DFT results

When the bond-cleaving attack of water, assisted by F⁻, on the Si–N bond of the Si3N4 cluster model Si(NH$_2$)$_2$(OH)-NHSiH$_3$ in the aqueous phase (plus 3 explicit H2O, etchant conc. 1 M, proceeding associatively) is calculated with LC-ωPBE-D3(BJ)/SMD//B3LYP-D4 (remark: this method missed its lab check; ωB97M-V's Si-N barriers are far below those from measured etch rates), the free energy of activation ΔG$_{act}$ (25 °C, max. rise from reactants or any prior minimum) is 77.0 kJ mol⁻¹ and the base-10 logarithm of the per-bond Eyring rate in s⁻¹ at 25 °C and an etchant concentration of 1 mol L⁻¹ is -0.7.